DFT results

Compound; Space group; System; observed; Theory; Remark; Result
Ti(NO3)4; P21/c; -; -; r2SCAN+rVV10; -; net magnetic moment 0.0 μB per atom
TaMoTe4; Pmn21; -; -; a learned potential, on slabs that it relaxed and DFT didn't; -; "mean surface energy of the equilibrium shape, from slabs that a learned potential relaxed and DFT didn't 0.44 J/m²; share of the equilibrium shape on its main form of face, from slabs that a learned potential relaxed and DFT didn't 58 %; flatness of the equilibrium shape, from slabs that a learned potential relaxed and DFT didn't 3.186; elongation of the equilibrium shape, from slabs that a learned potential relaxed and DFT didn't 1.09; sphericity of the equilibrium shape, from slabs that a learned potential relaxed and DFT didn't 0.74"
CsCdAuS2; Cmme; -; CsCdAuS2 (orthorhombic): band gap 3.06 eV; HSE06; -; calculated band gap 3.1 eV
chalcopyrite magnesium germanium arsenide; -; -; -; DD-RSH-CAM with spin-orbit coupling; -; calculated excess of the least direct gap over the band gap by DD-RSH-CAM 0.00 eV
Ca7Ce8Re8CuH48; R3m; -; -; HSE06; -; calculated band gap 0.6 eV
GaTiSbO6; P42nm; -; -; r²SCAN; -; volume 11 Å³ per atom
Al7HfTa16O48; Fmmm; -; -; r2SCANh; -; net magnetic moment 0.0 μB per atom
ScHf2N3; P-3m1; -; -; GGA-PBEsol; -; bulk modulus 258 GPa
silicon (Si); -; -; bulk modulus 98 GPa (diamond); r2SCAN+rVV10; -; bulk modulus 99 GPa
KTb2CuS4; Cmcm; -; -; HSE06; 4f levels left out; "calculated least direct gap 2.05 eV; calculated band gap with spin-orbit coupling 1.88 eV"
ZrOTe; P4/nmm; -; -; HSE06; -; calculated least direct gap 1.52 eV
HfRh2Au; P4/mmm; -; -; r²SCAN; the magnetic order is undecided; "largest atomic moment 0.23 μB; magnetisation 0.08 T; size of the spin polarisation at Fermi level 34 %; lead of parallel spins over the best other order 3 meV per magnetic atom"
WMo4; C2/m; -; -; r²SCAN; -; "shear modulus 133 GPa; Young's modulus 345 GPa"
Bi4Sb2S9; C2/c; -; -; HSE06; -; calculated band gap 1.9 eV
Y4CdS2; Cmcm; (011) surface; -; r2SCAN+rVV10; -; surface energy 1.2 J/m²
alpha-gallium germanium telluride; -; -; density 5.3 g/cm³ (rhombohedral, directly measured, below X-ray density); r2SCAN+rVV10; -; "density 5.38 g/cm³; energy above competing phases -3 meV/atom; cohesive energy 3.47 eV/atom"